First-principles data

compound & symmetry & theory & remark & result \\
\hline
Y$_2$ZrH$_8$ & #166 & r2SCAN with the coupling to phonons & - & r2SCAN Sommerfeld coefficient 3.53 mJ/(mol K²) \\
PmTiSbO$_6$ & #149 & r2SCAN & 4f moments left out & magnetic moment per atom 0.0 μB/atom \\